DFT results

| crystal | theory | remark | thermochemical threshold energy at 0 K [eV] |
|---|---|---|---|
| F⁻ + GaCl⁺ ion-pair channel of gas-phase GaFCl under electron impact | PBE0-D3(BJ)//ωB97X-D3(BJ) | not checked against measurements | 9.65 |